Simulation summary

Ta3TiC4 [Pm-3m], neutral Ti_Ta center, cell size N_atoms = 32 by DFT (PBE) → avg. 1NN radial relaxation around the defect (+ outward, − inward) -0.013 Å, largest displacement magnitude among host-lattice atoms 0.018 Å
kotulskite (palladium monotelluride) [P6_3/mmc], neutral v_Pd center, cell size N_atoms = 32 by DFT (PBEsol) → avg. 1NN radial relaxation around the defect (+ outward, − inward) -0.028 Å, largest displacement magnitude among host-lattice atoms 0.105 Å
Mg2CdZn3O6 [P3m1], neutral Cd_Mg center (site 1 of 2), cell size N_atoms = 36 by DFT (PBE) → avg. 1NN radial relaxation around the defect (+ outward, − inward) 0.199 Å, largest displacement magnitude among host-lattice atoms 0.252 Å
Cd3ZnTe2Se2 [Cmm2], neutral Te_Zn center, cell size N_atoms = 32 by DFT (PBE) → avg. 1NN radial relaxation around the defect (+ outward, − inward) 0.281 Å, largest displacement magnitude among host-lattice atoms 0.611 Å
CuAu-ordered In0.5Al0.5As [P-4m2], neutral v_Al center, cell size N_atoms = 32 by DFT (PBEsol) → avg. 1NN radial relaxation around the defect (+ outward, − inward) -0.276 Å, largest displacement magnitude among host-lattice atoms 0.300 Å
YGaAl2N4 [P-42m], neutral v_Y center, cell size N_atoms = 32 by DFT (PBEsol) → avg. 1NN radial relaxation around the defect (+ outward, − inward) 0.003 Å, largest displacement magnitude among host-lattice atoms 0.061 Å
Y2AuCuSb4 [P-4m2], neutral Cu_Y center, cell size N_atoms = 32 by DFT (PBEsol) → avg. 1NN radial relaxation around the defect (+ outward, − inward) -0.006 Å, largest displacement magnitude among host-lattice atoms 0.232 Å
ordered CdSe0.875Te0.125 [P1], neutral v_Cd center (site 7 of 8), cell size N_atoms = 32 by DFT (PBE) → avg. 1NN radial relaxation around the defect (+ outward, − inward) -0.134 Å, largest displacement magnitude among host-lattice atoms 0.217 Å
PbGe [F-43m], neutral v_Ge center, cell size N_atoms = 32 by DFT (PBE) → avg. 1NN radial relaxation around the defect (+ outward, − inward) -0.454 Å, largest displacement magnitude among host-lattice atoms 0.454 Å
ordered Hf0.75Zr0.25N [Pm-3m], neutral v_Hf center, cell size N_atoms = 32 by DFT (PBEsol) → avg. 1NN radial relaxation around the defect (+ outward, − inward) 0.059 Å, largest displacement magnitude among host-lattice atoms 0.063 Å
ordered GaP0.25As0.75 [I-42m], neutral Ga_As center (site 1 of 2), cell size N_atoms = 32 by DFT (PBE) → avg. 1NN radial relaxation around the defect (+ outward, − inward) 0.020 Å, largest displacement magnitude among host-lattice atoms 0.055 Å
GeSi2N4 [Pm], neutral v_N center (site 5 of 8), cell size N_atoms = 28 by DFT (PBEsol) → avg. 1NN radial relaxation around the defect (+ outward, − inward) -0.050 Å, largest displacement magnitude among host-lattice atoms 0.092 Å
Mg6AuAg [P4/mmm], neutral Mg-on-Au antisite, 32-atom cell by DFT (PBEsol) → avg. 1NN radial relaxation around the defect (+ outward, − inward) 0.087 Å, largest displacement magnitude among host-lattice atoms 0.102 Å
InAlPSb [Pmm2], neutral Al_In center, cell size N_atoms = 32 by DFT (PBEsol) → avg. 1NN radial relaxation around the defect (+ outward, − inward) -0.132 Å, largest displacement magnitude among host-lattice atoms 0.133 Å
CdHgSSe [R3m], neutral v_Hg center, cell size N_atoms = 28 by DFT (PBE) → avg. 1NN radial relaxation around the defect (+ outward, − inward) -0.076 Å, largest displacement magnitude among host-lattice atoms 0.160 Å
Li2NbBiO6 [R3], neutral Li_Nb center, cell size N_atoms = 40 by DFT (PBEsol) → avg. 1NN radial relaxation around the defect (+ outward, − inward) -0.028 Å, largest displacement magnitude among host-lattice atoms 0.512 Å
ScGa2AlO6 [Cm], neutral Sc_Ga center (site 2 of 2), cell size N_atoms = 30 by DFT (PBEsol) → avg. 1NN radial relaxation around the defect (+ outward, − inward) 0.058 Å, largest displacement magnitude among host-lattice atoms 0.171 Å
Zn3SSe2 [P3m1], neutral S_Se center (site 1 of 2), cell size N_atoms = 24 by DFT (PBEsol) → avg. 1NN radial relaxation around the defect (+ outward, − inward) -0.081 Å, largest displacement magnitude among host-lattice atoms 0.107 Å
ordered Hf0.5Zr0.5O2 [Pc], neutral v_O center (site 1 of 4), cell size N_atoms = 24 by r2SCAN meta-GGA → avg. 1NN radial relaxation around the defect (+ outward, − inward) 0.009 Å, largest displacement magnitude among host-lattice atoms 0.080 Å
CdInAlO4 [Cm], neutral Al_In center, biaxially strained by -1.6% in the (11-20) plane (ordered-cell indices), supercell of 28 atoms by DFT (PBEsol) → avg. 1NN radial relaxation around the defect (+ outward, − inward) -0.179 Å, largest displacement magnitude among host-lattice atoms 0.208 Å
C54-titanium disilicide, neutral Si_Ti center, -3% biaxial strain in the (010) plane, 36-atom supercell by DFT (PBE) → avg. 1NN radial relaxation around the defect (+ outward, − inward) 0.049 Å, largest displacement magnitude among host-lattice atoms 0.107 Å
Hg2Zn3S2Te3 [Cm], neutral v_S center (next to 1 Hg and 3 Zn), cell size N_atoms = 30 by DFT (PBEsol) → avg. 1NN radial relaxation around the defect (+ outward, − inward) 0.225 Å, largest displacement magnitude among host-lattice atoms 1.416 Å
ordered KBr0.75Cl0.25 [Im-3m], neutral v_K center, cell size N_atoms = 32 by DFT (PBEsol) → avg. 1NN radial relaxation around the defect (+ outward, − inward) 0.112 Å, largest displacement magnitude among host-lattice atoms 0.237 Å
MgAl2SiO6 [P-3m1], neutral v_Mg center, cell size N_atoms = 40 by PBE+D3(BJ) → avg. 1NN radial relaxation around the defect (+ outward, − inward) 0.117 Å, largest displacement magnitude among host-lattice atoms 0.117 Å